Computed values

formula, method, remark, "Φm,vac (separated metal slab) [eV]", rigid work of separation [J/m2]
IrRh/amorphous Al2O3, r2SCAN meta-GGA, a learned potential made the glass, 4.86, 1.40